{"formula": "aluminium nitride (AlN)", "sg": "#216", "case": "(111) slab, 20.2 Å slab, with a stepped cut in a cell of 6.18 × 6.18 Å at 60°", "xc": "DFT (r2SCAN)", "remark": "may depend on the slab's thickness; may be a surface state", "ionisation potential, lower of its 2 distinct values [eV]": 4.08, "ionization potential, higher of its 2 distinct values [eV]": 5.01}
{"formula": "elemental silicon (Si)", "sg": "#194", "case": "(0001) slab, hexagonal-diamond structure, 19.0 Å slab, relaxed in the 1×1 cell, cut between atomic planes 2.37 Å apart", "xc": "DFT (r2SCAN)", "remark": "may depend on the slab's thickness; may be a surface state", "energy to raise an electron from the highest filled state to the vacuum level [eV]": 4.57}
{"formula": "gallium monoarsenide (GaAs)", "sg": "#216", "case": "(110) cleavage with H occupying interstitial sites on the fracture plane, 4.4 H per nm² or 1 per primitive cell of the plane, neutral cell, cut between atomic planes 2.00 Å apart, with Ga and As outermost on both sides, with H on the relaxed surface after cleaving", "xc": "DFT (r2SCAN)", "remark": "may be a surface state", "vacuum-referenced binding energy of the highest occupied state of the H-bearing face [eV]": 5.36}